Calculated properties

DFT-LDA gives In5Al3As4Sb4 [R3m, rhombohedral] a formation energy per atom of -0.19 eV atom⁻¹.
r2SCAN meta-GGA predicts that Ti3SiO [Pm-3m] has a formation energy per atom of -1.31 eV atom⁻¹.
r2SCAN meta-GGA predicts that BeZn3SSe3 [Cm, monoclinic] has a formation energy per atom of -0.88 eV atom⁻¹.
SOGGA predicts that Sc4SbS3 [I4/mmm, tetragonal] (remark: doubtful: it includes the strain energy of another functional's geometry) has a formation energy per atom of -1.61 eV atom⁻¹.